## Ca2Rh3As2 [C2/m]
r²SCAN results
average QTAIM atomic volume of Ca: 13.4 Å3
average QTAIM atomic volume of Rh: 21.0 Å3
average QTAIM atomic volume of As: 20.1 Å3

## CrZr6Sb2 [P-62m]
r²SCAN results
average QTAIM atomic volume of Zr: 18.5 Å3
average QTAIM atomic volume of Cr: 23.5 Å3
average QTAIM atomic volume of Sb: 31.4 Å3

## Zn4Au3MgBa2 [P-4m2]
r²SCAN results
average QTAIM atomic volume of Ba: 26.4 Å3
average QTAIM atomic volume of Mg: 9.0 Å3
average QTAIM atomic volume of Au: 29.7 Å3
average QTAIM atomic volume of Zn: 19.8 Å3

## Sn2AgPdSr [I-4m2]
r²SCAN results
average QTAIM atomic volume of Sr: 20.6 Å3
average QTAIM atomic volume of Pd: 24.7 Å3
average QTAIM atomic volume of Ag: 23.3 Å3
average QTAIM atomic volume of Sn: 27.4 Å3

## Al2Cs4S5 [P-1]
r2SCAN+rVV10 results
average QTAIM atomic volume of Cs: 38.2 Å3
average QTAIM atomic volume of Al: 5.2 Å3
average QTAIM atomic volume of S: 37.9 Å3

## C13H14N2O [P-1]
r2SCAN+rVV10 results
average QTAIM atomic volume of C: 9.6 Å3
average QTAIM atomic volume of H: 6.4 Å3
average QTAIM atomic volume of O: 18.3 Å3
average QTAIM atomic volume of N: 13.2 Å3

## Pb2TlPd3Ca3 [Amm2]
r²SCAN results
average QTAIM atomic volume of Ca: 14.1 Å3
average QTAIM atomic volume of Pd: 26.5 Å3
average QTAIM atomic volume of Tl: 28.8 Å3
average QTAIM atomic volume of Pb: 29.5 Å3

## Y6Si2PSe3 [C2/m]
r²SCAN results
average QTAIM atomic volume of Y: 15.9 Å3
average QTAIM atomic volume of Si: 33.8 Å3
average QTAIM atomic volume of P: 31.6 Å3
average QTAIM atomic volume of Se: 32.9 Å3

## Ga5CuZr [P4/mmm]
r²SCAN results
average QTAIM atomic volume of Zr: 14.9 Å3
average QTAIM atomic volume of Cu: 13.3 Å3
average QTAIM atomic volume of Ga: 17.7 Å3

## Ca5Au2In [I4/mcm]
r²SCAN results
average QTAIM atomic volume of Ca: 17.0 Å3
average QTAIM atomic volume of Au: 41.4 Å3
average QTAIM atomic volume of In: 67.0 Å3

## Ga2Rb2Te3 [C2/m]
r2SCAN+rVV10 results
average QTAIM atomic volume of Rb: 30.0 Å3
average QTAIM atomic volume of Ga: 20.3 Å3
average QTAIM atomic volume of Te: 50.4 Å3

## InBi3Na4Te8 [R-3m]
r2SCAN+rVV10 results
average QTAIM atomic volume of Na: 10.3 Å3
average QTAIM atomic volume of Bi: 26.0 Å3
average QTAIM atomic volume of In: 20.1 Å3
average QTAIM atomic volume of Te: 45.9 Å3

## PtNi3 [Pmm2]
r²SCAN results
average QTAIM atomic volume of Ni: 10.6 Å3
average QTAIM atomic volume of Pt: 16.2 Å3

## CuCa2N2 [I4/mmm]
r²SCAN results
average QTAIM atomic volume of Ca: 12.6 Å3
average QTAIM atomic volume of Cu: 18.5 Å3
average QTAIM atomic volume of N: 16.6 Å3

## GaIn5Mg4 [P4/mmm]
r²SCAN results
average QTAIM atomic volume of Mg: 8.2 Å3
average QTAIM atomic volume of In: 34.3 Å3
average QTAIM atomic volume of Ga: 20.9 Å3

## ZnTe6O13 [R-3]
r²SCAN results
average QTAIM atomic volume of Zn: 9.2 Å3
average QTAIM atomic volume of Te: 16.5 Å3
average QTAIM atomic volume of O: 13.8 Å3